Calculated properties

Formula; Symmetry; Theory; Remark; ΔH_mix relative to Pb4Se3Te (Fmmm) and Pb4S3Te (Fmmm) [meV/atom]
Pb8Se3S3Te2; F222; PET-OMat-S (machine-learned potential); doubtful: the cell and its end members may not have kept one structure; 11.48